Simulation summary

compound & space group & method & mean plasma frequency [eV] \\
\hline
Y2Ni2I & P6_3/mmc & r2SCAN+rVV10, from the Fermi surface & 2.10 \\